Simulation summary

| Formula | Space group | Functional | Result |
|---|---|---|---|
| TlAuPuSe3 | Cmcm, No. 63 | r2SCAN+rVV10 | average atomic basin volume of thallium from Bader analysis 28.8 Å^3; average atomic basin volume of gold from Bader analysis 22.7 Å^3; average atomic basin volume of plutonium from Bader analysis 19.6 Å^3; average atomic basin volume of selenium from Bader analysis 28.8 Å^3 |
| SrYAgTe2Se | Cmcm, No. 63 | r2SCAN+rVV10 | average electron effective mass 0.58 m_e |